| crystal | system | method | remark | result |
|---|---|---|---|---|
| arsenic vacancy (V_As) in the vicinity of the HfO₂/GaAs(110) interface | 0.9 Å into the GaAs from interface 1, the upper (110) face of GaAs against HfO2, at a site bonded to 3 Ga + 1 Hf | TASK | one site in one model; a metastable level in HSE06; the same calculation in HSE06 missed its lab check | +3/+2 CTL relative to the GaAs VBM 0.03 eV |
| interstitial O near the Al₂O₃/Ga-terminated GaAs(001) interface | 1.4 Å into the amorphous Al2O3 from interface 2, the lower cation-terminated (001) face of GaAs against Al2O3, bonded to 1 Al + 1 O at charge 0, bonded to 1 Al + 1 Ga at charge -2 | hybrid DFT (HSE06) | one site in one model; one charge is only metastable; this method missed its lab check | 0/-2 CTL relative to the GaAs VBM -0.33 eV; E_c − E(0/-2), GaAs 1.58 eV; E_t − E_v (0/-2), a-Al₂O₃ 2.43 eV; (0/-2) charge transition level below the CBM of amorphous Al₂O₃ 3.01 eV |